Simulation summary

We ran PBE0-D3(BJ) on gaseous Se(vinyl)Cl and found that its Se-C bond length (central atom to ligand) is 1.883 Å, its Se-Cl bond length (central atom to ligand) is 2.151 Å, its IAO charge on the central Se is 0.34 e and its q_Bader(Se), central atom is 0.49 e.
When gaseous SeMe(NMe2) is calculated with PBE0-D3(BJ), the Se-C bond length (central atom to ligand) is 1.952 Å, the Se-N bond length (central atom to ligand) is 1.839 Å, the IAO charge on the central Se is 0.29 e and the q_Bader(Se), central atom is 0.46 e.